Simulation summary

- monoclinic HfO$_2$, $\mathrm{W_{Hf}}$-$\mathrm{Mg_{Hf}}$ pair, charge -2, spin 1, about C1 symmetry, nucleus: W with 7 O at 1.96 to 2.22 Å, part of the defect and with the most spin: HSE N↑ − N↓ in the atom's Voronoi cell 1.501 electrons, integrated s spin density inside the atomic PAW sphere 0.072 electrons, p-projected spin magnetization within the atom's PAW sphere 0.005 electrons, d contribution to the site's PAW-sphere spin magnetisation 1.425 electrons, N$_f$↑ − N$_f$↓ in the atom's PAW sphere 0.001 electrons
- 4H-SiC, $\mathrm{C_{i}}$-$\mathrm{Ti_{Si}}$ pair, 4H polytype, charge -1, spin 1/2, on the quasi-cubic site of Si, about Cs symmetry, nucleus: Si with 4 C at 1.80 to 1.90 Å, 2.62 Å from the atom with the most spin, mean of 2 alike: HSE N↑ − N↓ in the atom's Voronoi cell 0.047 electrons, integrated s spin density inside the atomic PAW sphere 0.015 electrons, p-projected spin magnetization within the atom's PAW sphere 0.025 electrons, d contribution to the site's PAW-sphere spin magnetisation 0.004 electrons